Calculated properties

We ran rVV10 on an isolated sheet of MgPSe3 (R-3) (3 layers) and found that its m_h* (harmonic average over directions) is 0.587 mₑ.

When Pt2Ni3 (Pm) is calculated with HSE06, the magnetization M is 0.77 μB per atom.

When the (110) surface of ThTlTe2Br (P21/m) (8.0 Å film) is calculated with r2SCAN+SOC, the electron affinity (EA) is 4.05 eV.

When the (100) surface of MgPb4S4Se (Imm2) (8.1 Å film) is calculated with LDA, the E_vac − E_VBM is 4.60 eV.